Simulation summary

1. an isolated pair of neutral Mn and Xe atoms, lowest electronic state found, classical scattering by the repulsive part of the potential, by centre-of-mass energy: scalar-relativistic MP2 (remark: not checked against measurements) transport cross-section σtr at E = 100 eV 4.64 Å², transport cross-section σtr at E = 300 eV 2.86 Å², transport cross-section σtr at E = 1000 eV 1.51 Å²
2. underdense amorphous InGaZnO4 of density 5.24 g/cm³, In atom (neighbours O at 2.09, 2.10, 2.15, 2.29, 2.29 and 2.43 Å; nearest metal Zn at 2.98 Å; 4.87 Å from the defect) at an O vacancy holding one H (charge 0; as H on metal; the missing O was bonded to 2 Ga and 1 Zn; nearest metals Ga at 1.8 Å, Ga at 2.0 Å, Zn at 2.3 Å, In at 3.4 Å and In at 3.9 Å): HSE06 on r²SCAN geometries (remark: a learned potential made the glass; it may ionize in a larger cell; this form is never the stable one in HSE06) s-like net spin within the atom's PAW radius 0.004 electrons, α minus β p-electron population in the atom's PAW sphere 0.002 electrons, local d spin magnetization in the PAW sphere 0.000 electrons
3. CCHCH(O)CHC adsorbate on Ir(111): optB88-vdW//rev-vdW-DF2 (remark: the same calculation in rev-vdW-DF2 missed its lab check) formation energy taking CH4(g), H2O(g) and H2(g) as reference states 5.64 eV
4. (111) surface of silicon with one H atop every top-layer Si atom, etch step (*Si)2SiF2 + HF(g) + NH3(g) → (*Si)SiF3 + *SiH + NH3(g) (HF breaking the Si-Si back bond, with NH3 as the proton's relay; once the site has reacted with 1 HF), surface unit cell of 1.15 nm²: transition-state theory on ωB97M-V//r²SCAN+rVV10 (remark: r2SCAN+rVV10 missed its lab check on barriers) log10 of the rate constant (s⁻¹) from an intermediate at 25 °C 2.7, log10 of the rate constant (s⁻¹) from an intermediate at 250 °C 7.3, log10 of the rate constant (s⁻¹) from an intermediate at 600 °C 9.8
5. single gas-phase pair of neutral B and K atoms, μ < 0 if K is δ−, lowest-energy electronic solution found: scalar-relativistic r²SCAN μ at 0.7 Å separation 2.90 D, μ at 0.8 Å separation 3.42 D, μ at 0.9 Å separation 4.13 D, μ at 1 Å separation 4.88 D, μ at 1.1 Å separation 5.58 D, μ at 1.2 Å separation 6.15 D
6. Rh self-diffusion along the coincidence interface of Rh(111) with TiN(001), lattices matched 16:11 by surface cells, in-plane rotation 4.3°, TiN lattice strained to fit by 2.4% and -0.8%: PBEsol (remark: the same calculation in r2SCAN missed its lab check; an idealized interface) diffusion barrier of the Rh vacancy along [-101] 1.07 eV, diffusion barrier of the Rh vacancy along [1-21] 1.07 eV, self-interstitial migration barrier along [-101] (Rh) 0.72 eV, self-interstitial migration barrier along [1-21] (Rh) 0.72 eV
7. clean (0001) surface of ruthenium, reaction [C2H3O2]* + MoCl5 → Cl* + [C2H3O2]MoCl4* at a full inhibitor layer of acetic acid (bound by AcOH → C2H3O2* + ½ H2; 7.6 per nm²), less one molecule per cell,, in-plane cell area 1.57 nm², pressure of the gas 10 Pa: transition-state theory on optB88-vdW//r²SCAN+rVV10 (remark: not checked against measurements; from a constrained structure, not a true saddle; the adsorbed precursor is ionized, so this holds only at about one per cell; the top may be a constrained point on the way into the layer; with estimated vibrations) Arrhenius activation energy referenced to the adsorbed state at 400 °C 1.06 eV, log k (base 10, k in s⁻¹) for the surface reaction from the adsorbed state at 400 °C 4.1, log10 of the forward rate per site in s⁻¹ at 400 °C, ignoring the reverse reaction 3.1
8. N2 on Te's site in free-standing monolayer 2H-MoTe2: r²SCAN+rVV10 (remark: a lower bound, as the guest's own compounds aren't counted; not checked against measurements) defect formation energy in the neutral charge state, Mo-rich limit, N2 gas as the N reservoir 2.09 eV, defect formation energy in the neutral charge state, Te-rich limit, N2 gas as the N reservoir 2.42 eV
9. gaseous GeCl(OEt)⁻, doublet, anion of: chloro(ethoxo)germanium: ωB97X-D3(BJ) vibrational zero-point energy 1.920 eV
10. the reaction CH3NC(CH3)NCH* → CH3NC(CH3)N* + CH* on Al-terminated RuAl(100): harmonic transition-state theory on RPBE//rev-vdW-DF2 (remark: the program warned about an electronic state) log10 of the reverse rate constant in s⁻¹ at 300 °C, per site at unit coverages 1.1
11. reaction MoCp2Cl2* + O* → MoCpCl2* + cyclo[CH(O)CHCHCHCH]* on Mo(110): harmonic transition-state theory on rev-vdW-DF2 (remark: this method missed its lab check on barriers; the barrier may be far too high, as the path may not begin at the reactant's lowest pose; only an estimate, as no saddle converged; further bonds break past the saddle) log10 of the forward rate coefficient in s⁻¹ per surface site at 200 °C, for unit coverages of the reactants 1.0, log10 of the forward rate coefficient in s⁻¹ per surface site at 300 °C, for unit coverages of the reactants 3.0, log10 of the forward rate coefficient in s⁻¹ per surface site at 400 °C, for unit coverages of the reactants 4.5, log10 of the reverse rate constant in s⁻¹ at 300 °C, per site at unit coverages -7.3
12. ScSi (Cmcm), Sc vacancy: PBEsol (remark: the same calculation in r2SCAN missed its lab check on diffusion in compounds) migration energy along a 2.24 eV, diffusion activation energy Q along the a axis, defect formation plus migration, stoichiometric composition at 300 °C 4.50 eV, migration barrier along b 2.82 eV, activation energy Q for diffusion ∥ b, defect formation energy plus migration barrier, stoichiometric compound at 300 °C 5.08 eV, migration energy Em (∥ c) 2.24 eV, Q∥c (formation plus migration), stoichiometric crystal at 300 °C 4.50 eV
13. InGaZnO4 (R3m) with Sn on 6.25% of the In sites (7.7×10²⁰ cm⁻³), crystal with Ga and Zn in separate layers, periodic array of neutral dopants, at the undoped r2SCAN lattice, no spin-orbit coupling: r2SCAN (remark: the same calculation in HSE06 missed its lab check) shift of the absorption onset to higher energy on filling the rigid bands of the undoped host with as many electrons 1.005 eV, rigid-band electron optical effective mass of the undoped host at equal carrier density 0.391 m_e, unscreened Drude plasma frequency of the pure host with equivalent rigid-band electron doping 1.64 eV
14. the aqueous cleavage of the Si-N bond of Si(NHSiH3)2F-NHSiH3 (a cluster model of silicon nitride) by H2F3⁻, 3 further explicit waters, etchant at 1 mol/L, associative path: ωB97M-V/SMD//B3LYP-D4 (remark: this method missed its lab check; the change with temperature is unreliable; ωB97M-V's Si-N barriers are far below those from measured etch rates) Gibbs free energy of activation ΔG‡ at 80 °C for the greatest climb from the reactants or any previously reached minimum 55.0 kJ mol⁻¹, base-10 logarithm of the per-bond Eyring rate in s⁻¹ at 80 °C and an etchant concentration of 1 mol L⁻¹ 4.7
15. pristine aluminum (111) substrate, F atom (bonded to 2 Al of the surface) of the adsorbed product of the step MoF6 → MoF5* + F*, 0.91 nm⁻² coverage: r²SCAN+rVV10 (remark: the product may have lower forms) min. F-Al bond length (to surface) 1.82 Å, largest F(adsorbate)–Al(surface) bond distance 1.90 Å, vertical offset Δz from the highest non-H atom of the pre-adsorption surface 1.4 Å
16. gaseous AlCl(OH)2⁻, doublet, anion of: chlorodihydroxoaluminium: ωB97X-D3(BJ) vibrational zero-point energy 0.751 eV, lowest harmonic wavenumber ν̃_min 135 1/cm, highest harmonic vibrational frequency 3922 1/cm
17. aqueous conversion of [Ru(C2H5O7P2)(OH)(H2O)3]⁻ (octahedral, doublet, ligand bound by 2 phosphoryl O, protonated at alcohol O and phosphoryl O) to [Ru(C2H4O7P2)(H2O)4]⁻ (octahedral, doublet, ligand bound by 2 phosphoryl O, protonated at alcohol O), balanced by liquid water; ligand, in any protonation state: 1-hydroxyethane-1,1-diphosphonate: LC-ωPBE-D3(BJ)/SMD//B3LYP-D4 with no outer waters (remark: not checked against measurements) standard Gibbs energy change (ΔG°, 25 °C) 10.0 kJ mol⁻¹
18. the transition state of the gas-phase reaction CH3C(O)OH + Si(OH)(OSiH3)3 → H2O + Si(OSiH3)3(OC(O)(CH3)), singlet path; second reactant: a molecular model of a lone silanol; surface modeled: silica: ωB97X-D3(BJ) incipient Si–O bond distance 1.82 Å, MBO of the forming Si–O bond 0.76
19. B3 AlSb, Ru interstitial: HSE06 (remark: a lower state may be missing; spin-orbit coupling matters here, and is left out; less sure for a partly filled d or f shell; this method missed its lab check) (0/+) level relative to the valence band maximum 0.25 eV, (0/+) level's depth below the conduction band minimum 1.50 eV
20. Gd-doped layered hexagonal GaN (16.7% of cation sites, layers held flat), lattice-matched in plane to wurtzite (0001), biaxially strained by -2%, one SQS supercell (Ga40Gd8N48): LDA (remark: not checked against measurements) lattice constant a 3.197 Å, unit-cell edge c 5.695 Å
21. a 5-layer stack of WS2 in AbA BcB CaC AbA BcB stacking, sites lettered from the bottom, anions in capitals: rev-vdW-DF2 with spin-orbit coupling (remark: not checked against measurements) E_CBM(0.53 Γ→K) − E_vac (top side) -4.544 eV, layer-projected weight of the conduction band minimum (CBM) on layer 1 from the bottom 33 %, layer-projected weight of the conduction band minimum (CBM) on layer 2 from the bottom 39 %, layer-projected weight of the conduction band minimum (CBM) on layer 3 from the bottom 20 %, layer-projected weight of the conduction band minimum (CBM) on layer 4 from the bottom 6 %, layer-projected weight of the conduction band minimum (CBM) on layer 5 from the bottom 1 %
22. gaseous Co(dmap)3, dmap: 1-dimethylamino-2-propoxo: PBE0-D3(BJ) (remark: a ground state's spin is unsure) molecular dipole 2.60 D, HOMO energy level -5.52 eV, calculated E_gap (HOMO-LUMO) 3.80 eV, ZPVE 1365.9 kJ mol⁻¹, S°(298 K) 720 J/(mol K), harmonic IR peak position of the most intense band 2933 1/cm
23. vapor-phase elimination of atomic H from TeHI to give TeI: ωB97M-V//ωB97X-D3(BJ) (remark: not checked against measurements) bond dissociation energy (BDE) at 0 K 2.50 eV
24. NH on Si-terminated tetragonal MoSi2(112) with 9.7 preadsorbed N atoms per nm², 1.24 nm² surface supercell: RPBE//rev-vdW-DF2 (remark: the same calculation in rev-vdW-DF2 missed its lab check on clean surfaces; the surface itself rearranges; the layer has a lower arrangement that the search missed; may include a further rebuilding of the surface) formation energy w.r.t. NH3(g) + H2(g) -0.67 eV, ΔΔE_ads vs. clean surface (positive = weaker binding) -0.55 eV